Computed values

Crystal; Symmetry; Case; Theory; Remark; Result
tetragonal Zr2LaKO6; P4/mmm; -; DFT-PBEsol; doubtful: two programs disagree under PBEsol; harmonic average of the effective mass of holes over crystal directions 1.341 mₑ
cubic PbSr2; Fm-3m; -; DFT-r2SCAN; without LO-TO splitting; ω_max(Γ) 111 cm^-1
rhombohedral Ta2NbC2; R-3m; -; DFT-PBEsol; without LO-TO splitting; ω_max(Γ) 644 cm^-1
orthorhombic Al3PtTi2; Cmmm; -; EAM (force field); doubtful: it relaxed to a cell whose proportions differ from the given one's by over 8%; volume per atom 16.5 Å3/atom
CdZn2S3; I-4m2; +1.5% biaxial strain in the (001) plane; PET-OMAD-S (machine-learned potential); -; "strain-induced change in total energy 2.123 meV per atom; average in-plane stress (tensile positive) 1.071 GPa"
orthorhombic Al3GaAsSb3; Amm2; -; DFT-PBEsol; without LO-TO splitting; ω_max(Γ) 344 cm^-1
orthorhombic SnCGeSi5; Pmm2; [001]–[010] shear strain: +6.75%; DFT-r2SCAN; -; lowest zone-center optical phonon frequency (negative if imaginary) 76.21 cm^-1
tetragonal CuRu4Nb3; I4/mmm; under biaxial strain of -2.4% in the (001) plane; SevenNet-l3i5 (machine-learned potential); -; lowest zone-center optical phonon frequency (negative if imaginary) 45.74 cm^-1
trigonal SnTi2Ba3O9; P-3m1; -; DFT-PBEsol; -; formation energy -2.92 eV/atom
tetragonal CoIrYSi2; I-4m2; -; AM05; -; formation energy -1.02 eV/atom
tetragonal CuWTi; P4/nmm; -; SCAN; -; density of states within about 0.2 eV of the Fermi energy 0.478 states/eV per atom
orthorhombic ZnLa2Si; Amm2; -; BEEF-vdW; -; "density of states within about 0.2 eV of the Fermi energy 0.963 states/eV per atom; Fermi velocity averaged over the Fermi surface 2.125 10⁵ m/s"